| compound | symmetry | system | functional | energy relative to the unstrained cell [meV/atom] | uniaxial stress, positive in tension [GPa] |
|---|---|---|---|---|---|
| HfMo2N3 | C2/m | +1.6% uniaxial strain along [010] | PET-OMat-S (machine-learned potential) | 2.795 | 5.253 |